{"compound": "amorphous mixed oxide of indium, gallium and zinc in the atomic proportions 2:1:2", "system": "O atom (of a hydroxyl; neighbours Zn at 2.13 Å (which has 5 O), In at 2.21 Å (6 O), Zn at 2.21 Å (5 O); H at 0.965 Å; 0.96 Å from the defect) at interstitial H (charge -1; as a hydroxyl; nearest metals In at 2.7 Å, Zn at 2.7 Å, Zn at 2.7 Å, Ga at 2.9 Å and Zn at 3.0 Å)", "method": "LAK ΔSCF on r2SCAN geometries", "remark": "a learned potential made the glass; metals trap two of the electrons, and in HSE06 such forms are almost never as stable as charge +1; includes a lasting rearrangement of the glass; without the cell's charged background, about 0.2 eV higher per unit of positive charge", "O 1s XPS binding energy shift vs. the mean over O atoms in the defect-free film [eV]": 1.22}
{"compound": "diamond-cubic Ge", "space_group": "Fd-3m", "system": "complex of indium on a lattice site and nitrogen on a lattice site, at the measured lattice, charge 0, C3v symmetry, local vibrational mode: the highest of 2, 2-fold degenerate", "method": "r2SCAN meta-GGA", "fractional contribution of the defect's nitrogen atom to the kinetic energy of the mode": 0.92, "squared amplitude of the normalized mass-weighted eigenvector on a Ge atom 2.07 Å from the defect N, largest of 3 such values": 0.02, "kinetic energy fraction of the mode localized on the 2nd largest contributor of the 3 Ge neighbors at 2.07 Å from the defect N": 0.02, "squared amplitude of the normalised mass-weighted eigenvector on a Ge atom 2.07 Å from the defect N, 3rd largest of 3 such values": 0.02}
{"compound": "amorphous mixed oxide of indium, gallium and zinc in the atomic proportions 3:1:2", "system": "O atom (bonded to 1 In and 2 Ga; 2.65 Å from the defect) at an O vacancy holding one H (charge -1; as H on metal; the missing O was bonded to 1 In and 2 Zn; nearest metals Zn at 1.8 Å, In at 1.9 Å, Zn at 1.9 Å, In at 3.1 Å and Ga at 3.5 Å)", "method": "LAK on r2SCAN geometries", "remark": "such values missed their lab check; a learned potential made the glass; it may ionize in a larger cell; metals trap two of the electrons, and in HSE06 such forms are almost never as stable as charge +1", "¹⁷O NMR quadrupolar coupling parameter C_Q [MHz]": 4.39}
{"compound": "CW", "space_group": "P-6m2", "system": "WC-type crystal, [11-2-3] shear loading on (11-22), cell otherwise free to relax", "method": "RPBE", "remark": "the same calculation in r2SCAN missed its lab check", "ideal shear strength (first maximum of the true stress) [GPa]": 53.5}
{"compound": "NH2-terminated α-cristobalite SiO2(101) at 4.9 NH2 nm⁻²", "system": "etch step (*O)SiF3 + HCl(g) → *OH + SiClF3(g) (HCl breaking the last Si-O back bond; once the site has reacted with 2 HF), 1.63 nm² slab model", "method": "r2SCAN+rVV10", "remark": "this method missed its lab check on barriers; a higher saddle may lie on the way; a proton is already shared or passed in the adsorbed state; the surface is metastable, as it has a lower form", "barrier height ΔE‡ above the adsorbed pre-reaction complex [eV]": 1.79}
{"compound": "hydroxylated α-Al2O3(0001) (15.3 bridging OH/nm²)", "system": "C atom (bonded to H, 2 C and Mg; one of 2 alike) of intact adsorbed Mg(EtCp)2, surface coverage 0.73 nm⁻²", "method": "r2SCAN on r2SCAN+rVV10 geometries", "remark": "partly dissociated, with a bond stretched by over 18%", "ground-state partial charge on C from Bader analysis [e]": -0.34, "Bader atomic charge q(C) in the core-hole final state, hole charge counted [e]": -1.35, "adsorbate Bader electron gain in the core-hole state (overstates charge transfer)": 0.11}
{"compound": "indium gallium oxide (amorphous, 1 In per 5 Ga)", "system": "Ga atom (bonded to 4 O; to 5 O without the defect; 3.08 Å from the defect) at an O vacancy (charge +2; the missing O was bonded to 1 In and 2 Ga; nearest metals In at 2.3 Å, Ga at 2.5 Å, Ga at 2.9 Å, Ga at 3.1 Å and Ga at 3.3 Å)", "method": "r2SCAN meta-GGA", "remark": "such values missed their lab check; a learned potential made the glass; includes a lasting rearrangement of the glass", "C_Q(⁷¹Ga) [MHz]": -23.3, "η_Q": 0.55}
{"compound": "fluorinated monoclinic HfO2(-111), with 18.3 F per nm²", "system": "reaction Hf(Me2amd)2* + 2 F* → Hf vacancy + HfF2(Me2amd)2(g) (Me2amd = N,N'-dimethylacetamidinate) at a top Hf atom (originally bonded to 6 F; already out on the surface, 6.3 Å from its lattice site), in a rebuilt form of the surface, 1.31 nm² cell", "method": "r2SCAN+rVV10", "remark": "not checked against measurements; includes a rearrangement of the surface; the surface has many rebuilt forms, and lower ones may exist; the surface is metastable, as it has a lower form", "energy to desorb the etch product [eV]": 3.99}
{"compound": "Mo", "space_group": "Im-3m", "system": "step running along the [1-11] direction on the (110) facet, single-layer height, without reconstruction", "method": "LDA on rescaled PBEsol geometries", "remark": "not checked against measurements; not resolved from the numerical error", "step-step interaction coefficient A (energy per unit length A/w², terrace width w) [meV Å]": 64}
{"compound": "NH3(ads) → NH2(ads) + H(ads) on Ru(0001) at a CH2CHCH2 precoverage of 2.9 nm⁻²", "system": "lateral cell area: 1.02 nm²", "method": "rev-vdW-DF2", "N-H separation at the saddle point for the dissociating bond [Å]": 1.55, "imaginary frequency of the transition state (magnitude, rigid slab) [cm⁻¹]": 1083, "net Bader charge of the adsorbate at the transition state [e]": -0.31, "ΔZPE‡ (forward) [eV]": -0.28}
{"compound": "monoclinic O2Zr", "space_group": "P2_1/c", "system": "complex of lanthanum on the zirconium site and the hydrogen interstitial, charge -1, spin 1/2, about C1 symmetry, nucleus: Zr with 7 O at 2.09 to 2.27 Å, 3.32 Å from the atom with the most spin", "method": "HSE06 hybrid DFT", "remark": "hardly checked against measurements for such a metal; this charge is never the stable one; much of the isotropic part may be the PAW potential's error; the isotropic part is numerically unsure by about 3 MHz; the orbital term is left out, and may be large; the isotropic part lacks core polarization", "⁹¹Zr Fermi contact term A_iso [MHz]": 23.0}
{"compound": "the reaction HfCp(NH)Cl* → Hf(NH)Cl* + (Cp)* on Hf/N-terminated HfN(100)", "method": "rev-vdW-DF2", "remark": "this method puts whole depositions too far uphill", "ΔE of reaction with adsorbates at infinite separation [eV]": 0.47}
{"compound": "Sn atom dissolved interstitially in amorphous LaAlO3", "system": "for q = +2, averaged over cells with only the lowest-energy site of each counted", "method": "r2SCAN meta-GGA", "remark": "this method missed its lab check; a learned potential made the glass", "separation of the tin atom from its closest neighbor [Å]": 2.05}
{"compound": "gallium zinc oxide (amorphous, 1 Ga per 5 Zn)", "system": "O atom (neighbours Ga at 1.89 Å (which has 4 O), Zn at 1.89 Å (3 O), Zn at 2.01 Å (4 O), Zn at 2.06 Å (4 O)), pristine, quenched model 2, 1 eV broadening, energies calibrated against the measured ZnO peak", "method": "r2SCAN with a full core hole", "remark": "not checked against measurements; a learned potential made the glass", "O K-edge XAS peak cross-section (1st of 3 peaks) [Mb]": 1.08, "O K-edge absorption cross section at the 2nd of 3 peaks [Mb]": 1.04, "O K-edge XAS peak height (absolute cross section, 3rd of 3 peaks) [Mb]": 0.61}
{"compound": "CSi", "space_group": "P6_3mc", "system": "S substituting for C at an a-type threading edge dislocation (TED), 4H polytype, b = 1/3⟨11-20⟩, line direction [0001], slip plane (1-100), lowest-energy core found, defect spacing 10.1 Å along the line", "method": "r2SCAN meta-GGA", "shortest interatomic distance to S at the core in charge state 0 [Å]": 2.20, "Löwdin atomic charge of S at the dislocation core (defect charge state 0) [e]": -0.08, "core-centre distance of the minimum-energy site, charge 0 [Å]": 1.0, "excess Voronoi cell volume in the defect-free core at its preferred segregation site (charge state 0) [%]": 35.0}
{"compound": "aqueous conversion of [Zr(P2O7)(H2O)6] (square antiprismatic, singlet, ligand bound by 2 phosphoryl O) to [Zr(HP2O7)(OH)(H2O)4] (pentagonal bipyramidal, singlet, ligand bound by 2 phosphoryl O, protonated at phosphoryl O)", "system": "balanced by liquid water; ligand, in any protonation state: pyrophosphate", "method": "ωB97M-V/SMD//B3LYP-D4 with no outer waters", "remark": "not checked against measurements", "Gibbs energy change under standard-state conditions at 25 °C [kJ/mol]": -18.1}
{"compound": "MgZnO2 (Pmc21) with Mo on 3.12% of the Mg sites (6.6×10²⁰ cm⁻³)", "system": "ordered alloy, periodic array of neutral dopants, at the undoped r2SCAN lattice, site symmetry 1, no spin-orbit coupling", "method": "TASK on r2SCAN geometries", "remark": "not checked against measurements; another form is close in energy, and other methods may prefer it; dopant states pin the Fermi level, so the carrier count is an estimate", "spectral weight kept by the unfolded band (conduction band, at the level that 0.5 electrons per dopant would reach) [%]": 81, "share of the band on Mo (conduction band, at the level that 0.5 electrons per dopant would reach) [%]": 12, "share of the band on the replaced atom before doping (conduction band, at the level that 0.5 electrons per dopant would reach) [%]": 0.3}
{"compound": "ligand redistribution WOF4(g) + BCl3(g) → WOClF3(g) + BCl2F(g)", "method": "ωB97X-D3(BJ)", "entropy change of the reaction at 298 K and 1 bar [J/(mol K)]": 20.3, "vibrational zero-point term in Δ_rH [kJ/mol]": 1.3}
{"compound": "the transition state of the gas-phase protolysis W(CH3)6 + N2H4 → W(NH2NH)(CH3)5 + CH4", "system": "singlet path", "method": "ωB97X-D3(BJ)", "H···C separation in the nascent bond [Å]": 1.48, "H–C Mayer bond order (forming bond)": 0.40}
{"compound": "the gas-phase ligand exchange Ir(CH2CHCHCH2)Cp + AlCl3 → Ir(CH2CHCHCH2)Cl + AlCpCl2", "method": "ωB97X-D3(BJ)", "entropy change of the reaction at 298 K and 1 bar [J/(mol K)]": 40.1, "vibrational zero-point term in Δ_rH [kJ/mol]": -1.4}
{"compound": "Cl-terminated Si0.5Ge0.5(100)-(2×1) with one Cl per dimer atom", "system": "etch step (*GeCl)(*Si)2SiCl + HCl(g) → (*GeCl)(*Si)SiCl2 + *SiH (HCl breaking the Si-Si back bond), scission of the 2.36 Å bond at the Si center initially coordinated by one Cl (2.05 Å), two Si (2.34, 2.36 Å) and one Ge (2.47 Å), 1.22 nm² cell", "method": "HSE06-D3(BJ)//r2SCAN+rVV10 with a ωB97M-V cluster correction", "remark": "r2SCAN+rVV10 missed its lab check on barriers; one random arrangement of the alloy", "barrier height ΔE‡ above the adsorbed pre-reaction complex [eV]": 1.82, "TS energy relative to isolated reactants [eV]": 1.66, "E_a,rev [eV]": 1.77, "overall activation barrier ΔE‡ (largest uphill difference between any state and a subsequent one) [eV]": 1.82}
{"compound": "Al3Hf", "space_group": "I4/mmm", "system": "free-standing 0.7 nm thick (112) film, D022 structure, 3 atomic layers", "method": "PBEsol on rescaled r2SCAN geometries", "electronic density of states at the Fermi energy, N(E_F) [states/(eV atom)]": 0.682}
{"compound": "amorphous mixed oxide of indium, gallium and zinc in the atomic proportions 1:3:6", "system": "O atom (of a hydroxyl; neighbours Ga at 1.96 Å (which has 5 O), Zn at 2.11 Å (5 O); H at 0.981 Å; 0.98 Å from the defect) at interstitial H (charge -1; as a hydroxyl; nearest metals Ga at 2.5 Å, Zn at 2.7 Å, Ga at 2.8 Å, Zn at 2.9 Å and In at 2.9 Å)", "method": "r2SCAN meta-GGA", "remark": "not checked against measurements; a learned potential made the glass; metals trap two of the electrons, and in HSE06 such forms are almost never as stable as charge +1; includes a lasting rearrangement of the glass; without the cell's charged background, about 0.2 eV higher per unit of positive charge; with the core hole its sign may differ", "initial-state oxygen 1s core-electron binding energy minus its mean value in the film without defects [eV]": -0.58, "change in the atom's initial-state O 1s binding energy on introducing the defect [eV]": -0.13}
{"compound": "amorphous mixed oxide of indium, gallium and zinc in the atomic proportions 2:3:1", "system": "O atom (bonded to 1 In and 2 Ga at 1.83 to 2.13 Å) (the higher in coupling of 2 such), defect-free, melt-quenched sample 7", "method": "r2SCAN with semicore states", "remark": "such values missed their lab check; a learned potential made the glass", "¹⁷O NMR quadrupolar coupling parameter C_Q [MHz]": 5.54}
{"compound": "the aqueous reaction S(O)2(OH)(OOH) + SiH(OH)(SiH3)2 → H2SO4 + Si(OH)2(SiH3)2", "system": "undissociated molecules at 1 mol/L in pure water, no explicit solvent", "method": "ωB97M-V/C-PCM//B3LYP-D4", "remark": "checked against only a few measurements", "Gibbs free energy of reaction at 25 °C [kJ/mol]": -449.9}
{"compound": "Ta(CH3)3Cl2 adsorbed on Cl-precovered (7.9 nm⁻²) Si-terminated TaSi2(10-12)", "system": "lateral cell area: 1.53 nm²", "method": "rev-vdW-DF2", "remark": "this method missed its lab check on clean surfaces; the surface itself rearranges; the layer rearranges into a lower form than its reference; may include a further rebuilding of the surface; it binds differently on the clean surface", "adsorption energy penalty vs. the clean surface (positive = weaker binding) [eV]": 0.83}
{"compound": "amorphous In2O3", "system": "reaction In-O + CH3OH → In-OCH3 + H-O of one molecule with one In-O bond, at one 2.23 Å bond picked for a low transition state, with the attacked In bonded to 5 O, and the leaving O to 4 In at angles of 95°, 109° and 111° to the bond, before the molecule comes", "method": "r2SCAN+rVV10", "remark": "a learned potential made the glass", "atoms-in-molecules (AIM) charge on the In undergoing attack [e]": 1.90, "net Bader charge on the departing O [e]": -1.26}
{"compound": "a-InGaZnO4", "system": "In atom (bonded to 5 O; to 6 O without the defect; 2.13 Å from the defect) at an O vacancy (charge +2; the missing O was bonded to 3 In; nearest metals In at 2.1 Å, In at 2.2 Å, In at 2.4 Å, Ga at 3.2 Å and In at 3.3 Å)", "method": "r2SCAN meta-GGA", "remark": "such values missed their lab check, which had only other elements; a learned potential made the glass", "¹¹⁵In C_Q [MHz]": -171, "η_Q": 0.00}
{"compound": "GaP", "space_group": "F-43m", "system": "In substituting for Ga at the Ga-core 60° perfect dislocation, Burgers vector 1/2⟨110⟩, line along ⟨110⟩, glide plane (111), core structure: glide set, with a 5/7 ring and a single period, one defect per 15.4 Å of line", "method": "r2SCAN meta-GGA", "remark": "this method missed its lab check in Si", "binding energy to the dislocation (positive = attractive) at a Fermi level 0.22 eV above the VBM [eV]": 0.42, "binding energy to the dislocation (positive = attractive) at a Fermi level 1.11 eV above the VBM [eV]": 0.42}
{"compound": "a parallel bilayer of MgCl2 on PtS2 sliding from AbC AbC to AbC BcA stacking", "system": "sites lettered from the bottom, anions in capitals, strained to a common lattice", "method": "rev-vdW-DF2", "remark": "not checked against measurements; this method probably binds layers somewhat too strongly", "AbC AbC-stacked interlayer binding energy [meV/Å^2]": 14.55, "energy barrier for sliding out of AbC AbC stacking [meV per unit cell]": 13.22, "areal sliding energy barrier out of AbC AbC stacking [meV/Å^2]": 1.196, "barrier to interlayer sliding from the AbC BcA stacking order [meV per unit cell]": 10.95}
{"compound": "gallium zinc oxide (amorphous, 5 Ga per 1 Zn)", "system": "H atom (neighbours Zn at 1.62 Å (which has 3 O), Ga at 1.76 Å (4 O); nearest O at 2.25 and 2.48 Å) at interstitial H (charge -1; as H on metal; nearest metals Zn at 1.6 Å, Ga at 1.8 Å, Ga at 2.7 Å, Ga at 2.8 Å and Ga at 2.8 Å)", "method": "r2SCAN meta-GGA", "remark": "such values missed their lab check, which had only other elements; a learned potential made the glass; usually not the lowest form at this charge", "²H quadrupole coupling C_Q (eQV_zz/h) [MHz]": 0.075, "η_Q": 0.21}
{"compound": "the reaction Rh(CH2CHCHCH2)(Cp)* → Rh(Cp)* + CH2CHCHCH2* on Rh(111) precovered with 10.2 O per nm²", "system": "1.57 nm² cell", "method": "harmonic transition-state theory on rev-vdW-DF2", "remark": "this method missed its lab check on clean surfaces' barriers; any barrier to entering the layer is left out; DFT didn't follow the whole path; may be too fast, as any rise to the separated fragments isn't counted", "log10 of the reactive uptake coefficient at 300 °C, excluding site blocking by the layer": -0.3}